compound; symmetry; functional; remark; result
Au2In3Sn; R3m; PET-OMAD-S (machine-learned potential); -; "elastic stiffness constant C44 12.51 GPa; ν_VRH 0.415; longitudinal sound velocity v_l (polycrystalline) 2.890 km s⁻¹; v_t (polycrystal) 1.100 km s⁻¹; Debye temperature from elastic constants 129.5 K"
Ga2TeSe; P-6m2, #187; PBEsol+D3; doubtful; "elastic stiffness constant C44 16.54 GPa; ν_VRH 0.258"
SnSi5Ge6; P-4m2, #115; MACE-MPA-0 (machine-learned potential); -; elastic stiffness constant C44 40.21 GPa
BiSbSe2Te; R3m, #160; PET-OMat-S+D3(BJ) (machine-learned potential); -; "elastic stiffness constant C44 23.01 GPa; ν_VRH 0.272"
Sn2K2CTe; P3m1, #156; PET-OMat-S (machine-learned potential); -; elastic stiffness constant C44 9.11 GPa
Na3PSe4; P-421c; PET-OMAD-S (machine-learned potential); -; elastic stiffness constant C44 9.00 GPa
In2Te5; I4/m; MACE-MPA-0 (machine-learned potential); -; "elastic stiffness constant C44 10.97 GPa; ν_VRH 0.158; longitudinal sound velocity v_l (polycrystalline) 2.233 km s⁻¹; v_t (polycrystal) 1.424 km s⁻¹; Debye temperature from elastic constants 140.1 K"
Co2Ni2Cu; R-3m; MACE-MPA-0 (machine-learned potential); -; "elastic stiffness constant C44 77.46 GPa; ν_VRH 0.298; longitudinal sound velocity v_l (polycrystalline) 6.007 km s⁻¹; v_t (polycrystal) 3.222 km s⁻¹; Debye temperature from elastic constants 480.1 K"
Nb2WCrN2; P4mm; PET-OMat-S (machine-learned potential); -; "elastic stiffness constant C44 107.0 GPa; ν_VRH 0.289; longitudinal sound velocity v_l (polycrystalline) 6.760 km s⁻¹; v_t (polycrystal) 3.680 km s⁻¹; Debye temperature from elastic constants 533.2 K"
Cd5SeTe4; R3m, #160; SevenNet-l3i5 (machine-learned potential); -; "elastic stiffness constant C44 10.55 GPa; ν_VRH 0.347; longitudinal sound velocity v_l (polycrystalline) 3.102 km s⁻¹; v_t (polycrystal) 1.500 km s⁻¹; Debye temperature from elastic constants 153.3 K"
PtNiAl3; P3m1; SevenNet-0 (machine-learned potential); -; "elastic stiffness constant C44 31.43 GPa; ν_VRH 0.373; longitudinal sound velocity v_l (polycrystalline) 5.047 km s⁻¹; v_t (polycrystal) 2.273 km s⁻¹; Debye temperature from elastic constants 308.6 K"
Ta3W2Cr3N4; P4mm; PET-OMat-S (machine-learned potential); -; "elastic stiffness constant C44 116.5 GPa; ν_VRH 0.288"
AlGa3SrBa; P3m1, #156; PET-OMAD-S (machine-learned potential); -; "elastic stiffness constant C44 23.39 GPa; ν_VRH 0.218; longitudinal sound velocity v_l (polycrystalline) 3.955 km s⁻¹; v_t (polycrystal) 2.375 km s⁻¹; Debye temperature from elastic constants 261.0 K"
Sn2Si6C7Ge; P3m1, #156; MACE-MPA-0 (machine-learned potential); -; "elastic stiffness constant C44 70.46 GPa; ν_VRH 0.269; Vickers hardness predicted by an empirical model 12.28 GPa"
BiNaAsBr; R3m, #160; SevenNet-0+D3(BJ) (machine-learned potential); -; "elastic stiffness constant C44 9.99 GPa; ν_VRH 0.330"
TiHfCN; P4/mmm; PET-MAD-S 1.6 (machine-learned potential); -; elastic stiffness constant C44 144.6 GPa